Simulation summary

Within DD-PBE0 on HSE06 geometries, the complex formed by a Ca atom occupying an Al lattice site and a Hf atom occupying an Al lattice site in α-Al2O3 (charge +1, spin 1/2, about C1 symmetry, nucleus: O with 3 Al at 1.86 to 1.94 Å, 1 O at 2.12 Å and 1 Ca at 2.13 Å, 2.12 Å from the atom with the most spin) is found to have an isotropic ¹⁷O hyperfine coupling a of -77.7 MHz, an axial ¹⁷O hyperfine coupling b (A∥ = a + 2b) of -74.4 MHz, a quadrupole coupling eQVzz/h of ¹⁷O of -6.97 MHz and a net spin on the atom (in its Voronoi cell) of 0.442 electrons.
The complex formed by a Ge atom occupying a Si lattice site and an interstitial Li atom in low quartz (SiO2) (charge 0, spin 1/2, about C1 symmetry, nucleus: O with 2 Si at 1.61 Å, 3.35 Å from the atom with the most spin) was studied in HSE06 (remark: this charge is never the stable one), where its isotropic ¹⁷O hyperfine coupling a equals -15.8 MHz, its axial ¹⁷O hyperfine coupling b (A∥ = a + 2b) equals -1.66 MHz, its quadrupole coupling eQVzz/h of ¹⁷O equals -5.49 MHz, its field-gradient asymmetry η equals 0.20, its net spin on the atom (in its Voronoi cell) equals 0.031 electrons and its net s spin on the atom (in its PAW sphere) equals 0.002 electrons.
The complex formed by a W atom occupying a Hf lattice site and an O vacancy in HfZrO4 (#7) (polar orthorhombic phase, Hf and Zr in alternate (001) planes, charge 0, spin 1, on the O site with 2 Hf and 2 Zr at a mean 2.19 Å, about C1 symmetry, nucleus: O with 1 W at 2.07 Å, 1 Hf at 2.12 Å and 1 Zr at 2.12 Å, 2.07 Å from the atom with the most spin) was studied in r²SCAN on HSE06 geometries (remark: in a test radical the isotropic part was over 25% off the all-electron value), where its isotropic ¹⁷O hyperfine coupling a equals -2.63 MHz and its axial ¹⁷O hyperfine coupling b (A∥ = a + 2b) equals 1.84 MHz.
An Y atom occupying a Hf lattice site in orthorhombic HfO2 (#29) (charge +1, spin 1, about C1 symmetry, nucleus: O with 3 Hf at 2.06 to 2.30 Å and 1 O at 2.32 Å, 2.81 Å from the atom with the most spin) was studied in r²SCAN on HSE06 geometries (remark: a lower, rearranged state exists; the defect's images may have set the spin's place; the electron may be partly the host's own; in a test radical the isotropic part was over 25% off the all-electron value), where its isotropic ¹⁷O hyperfine coupling a equals -29.8 MHz and its axial ¹⁷O hyperfine coupling b (A∥ = a + 2b) equals -28.9 MHz.
Within DD-PBE0 on HSE06 geometries, a Tc atom occupying a Zr lattice site in m-ZrO2 (charge 0, spin 3/2, about C1 symmetry, nucleus: O with 1 Tc at 1.94 Å and 2 Zr at 2.07 to 2.18 Å, 1.94 Å from the atom with the most spin) is found to have an isotropic ¹⁷O hyperfine coupling a of -1.45 MHz, an axial ¹⁷O hyperfine coupling b (A∥ = a + 2b) of 3.57 MHz, a quadrupole coupling eQVzz/h of ¹⁷O of -3.13 MHz and a net spin on the atom (in its Voronoi cell) of 0.119 electrons.
Within r²SCAN on HSE06 geometries, the complex formed by a B atom occupying a Mg lattice site and a Li atom occupying a Mg lattice site in MgO (charge +1, spin 1/2, about Cs symmetry, nucleus: O with 5 Mg at 2.01 to 2.06 Å, 3.07 Å from the atom with the most spin, mean of 2 alike) (remark: HSE06, which gave the structure, may spread the hole too far; in a test radical the isotropic part was over 25% off the all-electron value) is found to have an isotropic ¹⁷O hyperfine coupling a of -7.14 MHz and an axial ¹⁷O hyperfine coupling b (A∥ = a + 2b) of -10.2 MHz.